Zn2MgO3 (space group #44), (010)-oriented surface, slab thickness = 4.9 Å; RPBE+U (remark: doubtful: it includes the strain energy of another functional's geometry); γ_surf 0.82 J/m^2
Rb2PtC2 (space group P-3m1), (11-20) surface, 5.5 Å film; DFT (PBEsol) (remark: doubtful: it includes the strain energy of another functional's geometry); γ_surf 0.24 J/m^2